Simulation summary

The band of the Si-O stretch of OH bonded to Hf and Si (one mode per cell) at the reacting site after the step Ge-O-H* + Hf(NMe2)4 → Ge-O-Hf(NMe2)3* + HNMe2 (earlier: GeCl4 binds at O-H and loses Cl as HCl, then H2O replaces the grafted group's Cl with OH, releasing HCl (three times)) on SiO₂(101) (α-cristobalite, 4.9 single silanols/nm²) (simulation cell of 1.6 nm²) was studied in rev-vdW-DF2 (remark: not checked against measurements; the product may have lower forms), where its infrared intensity per cell for polarization perpendicular to the surface equals 130 km/mol.